Simulation summary

[DFT-r2SCAN] rhombohedral Cr2(CN2)3 in R-3c: formation energy = -0.27 eV per atom
[DFT-r2SCAN] tetragonal Zr3AuGa in P4_2nm: density = 8.84 g/cm³, cohesive energy = 5.18 eV/atom, states at Fermi level = 0.876 per eV per atom
[DFT-r2SCAN] Ba9Ge4O in I4/m: density = 5.03 g/cm³, energy above competing phases = 31 meV/atom, cohesive energy = 3.54 eV/atom
[RPBE] domeykite (Cu3As), (110) slab: adsorption energy of O by RPBE = 1.44 eV
[DFT-r2SCAN] monoclinic Au6Sn5 in C2/c: formation energy = -0.06 eV per atom
[r2SCAN+rVV10] schuetteite (Hg3O2(SO4)) in P3_1: density = 8.50 g/cm³, energy above competing phases = -42 meV/atom, cohesive energy = 3.17 eV/atom [measured: Hg3O2(SO4) (schuetteite, P3121): density = 8.18 g/cm³ (synthetic, specific gravity)]
[DFT-r2SCAN] cubic MnFeCo2 in Fm-3m, (111) slab: surface energy = 2.79 J/m²
[DFT-r2SCAN] monoclinic Ag4Mg8ZnAl3Te16 in Pm: formation energy = -0.70 eV per atom
[r2SCAN+rVV10] As6S5 in P1, no spin: density = 3.53 g/cm³, cohesive energy = 3.18 eV/atom
[r2SCAN+rVV10] rhombohedral CaGaSbO in R3m: formation energy = -1.62 eV per atom
[DFT-HSE06] monoclinic YIn2(BO3)3 in C2/c, neutral V_O defect, O-rich: formation energy = 5.77 eV
[r2SCAN+rVV10] K2Na3In4I9 in I4/mmm: calculated band gap = 1.48 eV
[DFT-r2SCAN] SrLu5Al5SiO18 in P21: shear modulus = 125 GPa, Young's modulus = 314 GPa
[DFT-r2SCAN] Cu23O12 in P-1: volume = 12.7 Å³ per atom
[DFT-r2SCAN] D8m Mo5Si3, (112) slab: surface energy = 2.55 J/m²
[DFT-PBEsol] tetragonal BaLaScRuSiO3 in P4/nmm: calculated band gap = 0.00 eV